Calculated properties

[HISS] IrGe (P213) (remark: without LO-TO splitting): ω_max(Γ) = 234 1/cm
[PBEsol] InIr2Sc (Fm-3m) (remark: without LO-TO splitting): ω_max(Γ) = 255 1/cm
[r²SCAN] Al2Ga3P2Sb3 (R3m) (remark: without LO-TO splitting): ω_max(Γ) = 424 1/cm
[PET-OMAD-S (machine-learned potential)] Sn6Cu3NiCo2 (R-3), at 8 GPa (remark: without LO-TO splitting): ω_max(Γ) = 286 1/cm